At the B3LYP-D4/C-PCM level, the intermediate in the aqueous cleavage of the Si-C bond of Si(OH)3-CH2CH2SiH3 (a cluster model of SiC or SiCO) by F⁻ (3 further explicit waters, etchant at 1 mol/L, associative path; at this point: adduct) shows a length of the Si–C bond to the leaving group of 1.884 Å, a new Si–F bond length of 1.856 Å and a ∠(new ligand–central atom–leaving group) of 89 deg.
According to B3LYP-D4/C-PCM, the intermediate in the aqueous cleavage of the Si-C bond of Si(OH)3-CH=CH2 (a cluster model of a low-k film, as made or after a plasma) by HF (3 further explicit waters, etchant at 1 mol/L, associative path; at this point: adduct) has a length of the Si–C bond to the leaving group of 1.884 Å, a new Si–F bond length of 1.776 Å and a ∠(new ligand–central atom–leaving group) of 90 deg.
At the ωB97X-D3(BJ) level, gas-phase ligand exchange between SiF4 and Al(C2H5)3 to form SiF3CH2CH3 and Al(C2H5)2F shows a Si–C internuclear separation for the new bond in the first-listed product of 1.83 Å, a Mayer bond order (MBO) of the newly formed Si–C bond in the first product of 1.13, a Hirshfeld charge of Si in the first product of 0.58 e, a length of the newly formed Al–F bond in the second product of 1.67 Å, a MBO(Al–F) for the new bond in the second product of 1.06 and a Hirshfeld charge at the Al center of the second product of 0.63 e.
At the B3LYP-D4/C-PCM level, the first transition state in the aqueous cleavage of the Si-C bond of Si(OH)3-C2H5 (a cluster model of a low-k film, as made or after a plasma) by HF (3 further explicit waters, etchant at 1 mol/L, associative path; at this point: Si-F forms and H transfer) shows a length of the Si–C bond to the leaving group of 1.865 Å, an abs(ν_imag) of 225 cm⁻¹, an internuclear distance of the nascent Si–F bond of 2.208 Å and a ∠(forming bond, bond to LG) of 82 deg.
At the ωB97X-D3(BJ) level, gaseous Si(CH2tBu)Cl3 (name: trichloro(neopentyl)silane) shows a central atom–ligand distance d(Si–C) of 1.851 Å, a central atom–ligand distance d(Si–Cl) of 2.041 Å, a minimum bond angle θ(C–Si–Cl) of 108 deg, a maximum C–Si–Cl valence angle of 115 deg and a Cl–Si–Cl valence angle of 107 deg.
At the ωB97X-D3(BJ) level, the transition state of the gas-phase silylation Pt(MeCp)(CH3)3 + Si2H6 → Pt(MeCp)(SiH3)(CH3)2 + SiH3CH3 (singlet path) shows a distance between the Si and C atoms of the bond being made of 2.40 Å and a Si–C Mayer bond order (forming bond) of 0.40.
At the ωB97X-D3(BJ) level, the transition-state structure for vapor-phase formation of Al(CH2SiH2CH2SiH2CH3)(CH3)2 from Al(CH3)3 and cyclo-(CH2SiH2CH2SiH2) (singlet path; second reactant: a molecular model of a carbosilane ring of two Si; surface modeled: a low-k organosilicate) shows a distance between the Si and C atoms of the bond being made of 2.27 Å and a Si–C Mayer bond order (forming bond) of 0.52.
At the B3LYP-D4/C-PCM level, the first intermediate in the aqueous cleavage of the Si-C bond of SiF3-CH3 (a cluster model of a low-k organosilicate) by F⁻ with NH4⁺ (3 further explicit waters, etchant at 1 mol/L, its parts already together, associative path; at this point: adduct) shows a length of the Si–C bond to the leaving group of 1.858 Å.
At the B3LYP-D4/C-PCM level, the intermediate in the aqueous cleavage of the Si-C bond of Si(OH)3-CH2SiH3 (a cluster model of SiC or SiCO) by OH⁻ (3 further explicit waters, etchant at 1 mol/L, associative path; at this point: adduct) shows a length of the Si–C bond to the leaving group of 1.890 Å.
At the ωB97X-D3(BJ) level, gaseous SiMeBr⁻ (doublet, anion of: bromo(methyl)silicon) shows a distance between Si and C of 1.942 Å, a distance between Si and Br of 2.425 Å and an angle subtended at Si by Br and C of 94 deg.
At the B3LYP-D4/C-PCM level, the first transition state in the aqueous cleavage of the Si-C bond of Si(OH)3-CH2SiH3 (a cluster model of SiC or SiCO) by water (4 further explicit waters, in pure water, associative path; at this point: Si-O forms and 2 H transfers) shows a length of the Si–C bond to the leaving group of 1.888 Å, an abs(ν_imag) of 711 cm⁻¹, an internuclear distance of the nascent Si–O bond of 1.818 Å and a ∠(forming bond, bond to LG) of 93 deg.
According to ωB97X-D3(BJ), the transition state of the gas-phase silylation Si(CH3)4 + SiH4 → CH3Si(CH3)2SiH3 + CH4 (singlet path) has a d(Si–C) of the breaking bond of 2.23 Å, a breaking-bond Si-C MBO of 0.49, a d(H–Si) of the breaking bond of 2.08 Å, a breaking-bond H-Si MBO of 0.29, a forming Si-Si bond distance of 2.84 Å and a forming Si···Si Mayer bond order of 0.44.
At the B3LYP-D4/C-PCM level, the first transition state in the aqueous cleavage of the Si-C bond of Si(OH)3-C2H5 (a cluster model of a low-k film, as made or after a plasma) by water (3 further explicit waters, in pure water, dissociative path; at this point: Si-C breaks and 3 H transfers) shows a length of the Si–C bond to the leaving group of 2.045 Å and an abs(ν_imag) of 1056 cm⁻¹.
At the ωB97X-D3(BJ) level, the gas-phase silylation TS for Ga(C2H5)3 + Si2H6 → Ga(C2H5)2(SiH3) + SiH3CH2CH3 (singlet path) shows a distance between the Si and C atoms of the bond being made of 2.31 Å and a Si–C Mayer bond order (forming bond) of 0.43.
At the ωB97X-D3(BJ) level, gaseous SiEt(OMe) (name: ethyl(methoxo)silicon) shows a central atom–ligand distance d(Si–C) of 1.893 Å, a distance between Si and O of 1.655 Å and an angle subtended at Si by C and O of 99 deg.
According to B3LYP-D4/C-PCM, the first transition state in the aqueous oxidation of the Si-C bond of Si(OSiH3)3-CH3 (a cluster model of a low-k organosilicate) by HO2⁻ (3 further explicit waters, etchant at 1 mol/L, multistep oxidation; at this point: Si-O forms) has a length of the Si–C bond to the leaving group of 1.841 Å, an abs(ν_imag) of 68 cm⁻¹, an internuclear distance of the nascent Si–O bond of 2.650 Å and a ∠(forming bond, bond to LG) of 76 deg.
At the ωB97X-D3(BJ) level, gas-phase ligand exchange between Si(CH3)4 and AlH3 to form SiH(CH3)3 and AlH2(CH3) shows a first reactant's reacting Si–C bond length of 1.88 Å, a first-reactant Mayer bond order for the Si–C bond that undergoes reaction of 1.12, a Hirshfeld atomic charge on silicon in reactant 1 of 0.39 e, an Al–H bond length (reacting bond, second reactant) of 1.59 Å, a MBO(Al–H) for the reacting bond in the second reactant of 0.95 and a Hirshfeld charge at the Al center of the second reactant of 0.49 e.
According to B3LYP-D4/C-PCM, the intermediate in the aqueous cleavage of the Si-C bond of SiF3-CH2CH2SiH3 (a cluster model of SiC or SiCO) by water (3 further explicit waters, in pure water, associative path; at this point: adduct) has a length of the Si–C bond to the leaving group of 1.874 Å, a new Si–O bond length of 1.702 Å and a ∠(new ligand–central atom–leaving group) of 122 deg.
At the ωB97X-D3(BJ) level, the gas-phase reaction Si(CH3)2(N(CH3)2)2 + Si(CH3)(OSiH3)3 → Si(CH3)3(N(CH3)2) + Si(OSiH3)3(N(CH3)2) (second reactant: a molecular model of a methyl; surface modeled: a low-k organosilicate) shows a Si–C internuclear separation for the new bond in the first-listed product of 1.88 Å, a Mayer bond order (MBO) of the newly formed Si–C bond in the first product of 1.14, a Hirshfeld charge of Si in the first product of 0.41 e, a length of the newly formed Si–N bond in the second product of 1.69 Å, a MBO(Si–N) for the new bond in the second product of 1.21 and a Hirshfeld atomic charge of silicon at the reaction centre in the second product of 0.57 e.
According to B3LYP-D4/C-PCM, the intermediate in the aqueous cleavage of the Si-C bond of Si(OSiH3)3-CH3 (a cluster model of a low-k organosilicate) by F⁻ (3 further explicit waters, etchant at 1 mol/L, associative path; at this point: adduct) has a length of the Si–C bond to the leaving group of 1.873 Å, a new Si–F bond length of 1.764 Å and a ∠(new ligand–central atom–leaving group) of 91 deg.
According to ωB97X-D3(BJ), the gas-phase reaction Hf(MeCp)2(CH3)2 + cyclo[CH2SiH2CH2SiH2] → Hf(CH2SiH2CH2SiH2CH3)(MeCp)2(CH3) (second reactant: a molecular model of a carbosilane ring of two Si; surface modeled: a low-k organosilicate) has a Si–C bond length (reacting bond, second reactant) of 1.89 Å, a MBO(Si–C) for the reacting bond in the second reactant of 1.03 and a net atomic charge of the reacting Si in reactant 2 by Hirshfeld partitioning of 0.34 e.
At the B3LYP-D4/C-PCM level, the intermediate in the aqueous cleavage of the Si-C bond of Si(OH)3-CH2SiH3 (a cluster model of SiC or SiCO) by HF (2 further explicit waters, etchant at 1 mol/L, dissociative path; at this point: with the bond broken and nothing in its place) shows a length of the Si–C bond to the leaving group of 3.771 Å.
According to ωB97X-D3(BJ), gaseous Si(nPr)(OMe)3 (name: trimethoxy(propyl)silane) has a central atom–ligand distance d(Si–C) of 1.854 Å, a distance from the Si centre to the nearest ligand O atom of 1.635 Å, a longest Si–O distance from the central atom to a ligand of 1.646 Å, a minimum bond angle θ(C–Si–O) of 107 deg, a maximum C–Si–O valence angle of 113 deg and a smallest ∠(O–Si–O) of 106 deg.
At the B3LYP-D4/C-PCM level, the second transition state in the aqueous cleavage of the Si-C bond of Si(OH)2-CH2 in the ring Si(OH)2CH2(SiH2CH2)2 (a cluster model of SiC or SiCO) by F⁻ (3 further explicit waters, etchant at 1 mol/L, associative path; at this point: Si-C breaks and H transfer) shows a length of the Si–C bond to the leaving group of 2.815 Å and an abs(ν_imag) of 281 cm⁻¹.
At the ωB97X-D3(BJ) level, the transition state of the gas-phase reaction Al(CH3CH(CH3)O)(CH3)2 + cyclo[NHSiH2NHSiH2] → Al(NHSiH2NHSiH2CH3)(CH3CH(CH3)O)(CH3) (singlet path; second reactant: a molecular model of a silazane ring of two Si; surface modeled: silicon nitride) shows a distance between the Si and C atoms of the bond being made of 2.29 Å and a Si–C Mayer bond order (forming bond) of 0.52.
According to ωB97X-D3(BJ), the transition state of the gas-phase reaction Hf(MeCp)2(CH3)2 + cyclo[OSiH2OSiH2OSiH2] → Hf(OSiH2OSiH2OSiH2CH3)(MeCp)2(CH3) (singlet path; second reactant: a molecular model of a siloxane ring of three Si; surface modeled: silica) has a distance between the Si and C atoms of the bond being made of 2.36 Å and a Si–C Mayer bond order (forming bond) of 0.44.
At the ωB97X-D3(BJ) level, gas-phase ligand exchange between SiHCl3 and Al(CH3)3 to form SiCl3CH3 and AlH(CH3)2 shows a Si–C internuclear separation for the new bond in the first-listed product of 1.84 Å, a Mayer bond order (MBO) of the newly formed Si–C bond in the first product of 1.18, a Hirshfeld charge of Si in the first product of 0.36 e, a length of the newly formed Al–H bond in the second product of 1.59 Å, a MBO(Al–H) for the new bond in the second product of 0.94 and a Hirshfeld charge at the Al center of the second product of 0.55 e.
At the ωB97X-D3(BJ) level, the gas-phase SiCl(CH3)3···AlCl3 adduct formed prior to ligand exchange to SiCl2(CH3)2 and Al(CH3)Cl2 (singlet) shows a distance between the Si and C atoms whose bond is broken in the reaction of 1.85 Å, a Si–C Mayer BO (bond cleaved in the reaction) of 1.19, a distance between the Al and Cl atoms whose bond is broken in the reaction of 2.11 Å, an Al–Cl Mayer BO (bond cleaved in the reaction) of 1.12, a r(Si–Cl) for the bond made in the reaction of 3.84 Å and a MBO(Si–Cl) for the bond formed during the reaction of 0.02.
At the PBE0-D3(BJ) level, gaseous Si(CF3)(NMe2)3 shows a r(Si-C) between the central atom and the ligand of 1.959 Å, a r(Si-N) between the central atom and the ligand of 1.702 Å, an intrinsic atomic orbital (IAO) charge of the central Si atom of 1.38 e and an atoms-in-molecules (AIM) charge of the central Si atom of 3.09 e.
According to B3LYP-D4/C-PCM, the first transition state in the aqueous cleavage of the Si-C bond of Si(CH2SiH3)2F-CH2SiH3 (a cluster model of SiC or SiCO) by HF (3 further explicit waters, etchant at 1 mol/L, associative path; at this point: Si-F forms and 2 H transfers) has a length of the Si–C bond to the leaving group of 1.885 Å, an abs(ν_imag) of 513 cm⁻¹, an internuclear distance of the nascent Si–F bond of 2.018 Å and a ∠(forming bond, bond to LG) of 85 deg.
According to B3LYP-D4/C-PCM, the first transition state in the aqueous cleavage of the Si-C bond of Si(OH)2F-CH2SiH3 (a cluster model of SiC or SiCO) by HF2⁻ (3 further explicit waters, etchant at 1 mol/L, associative path; at this point: Si-F forms and H transfer) has a length of the Si–C bond to the leaving group of 1.849 Å, an abs(ν_imag) of 140 cm⁻¹, an internuclear distance of the nascent Si–F bond of 2.449 Å and a ∠(forming bond, bond to LG) of 83 deg.
According to B3LYP-D4/C-PCM, the first transition state in the aqueous cleavage of the Si-C bond of Si(OSiH3)(OH)2-CH3 (a cluster model of a low-k organosilicate) by water (3 further explicit waters, in pure water, associative path; at this point: Si-O forms and 2 H transfers) has a length of the Si–C bond to the leaving group of 1.880 Å, an abs(ν_imag) of 741 cm⁻¹, an internuclear distance of the nascent Si–O bond of 1.840 Å and a ∠(forming bond, bond to LG) of 94 deg.